First-principles data

When a tetragonal tungsten disilicide (001)/monoclinic yttrium disilicate (110) junction is calculated with r2SCAN+rVV10 (remark: this method failed a lab check: work of separation), the work of separation is 1.35 J/m².

We ran r2SCAN+rVV10 on a tetragonal InGaAs2(001) [zincblende (100)]/L-Mg2NF(001) junction and found that its work of separation is 1.21 J/m², its shortest distance across is 1.98 Å and its interface dipole is 1.72 eV.

When a cubic zinc selenide (100)/t-HfO2(001) junction is calculated with r2SCAN+rVV10, the work of separation is 0.44 J/m², the shortest distance across is 2.04 Å and the interface dipole is 0.44 eV.

When an orthorhombic Pd7Se4(110)/rhombohedral molybdenum disulfide (0001) junction is calculated with r2SCAN+rVV10 (remark: this method failed a lab check: work of separation), the work of separation is 0.77 J/m².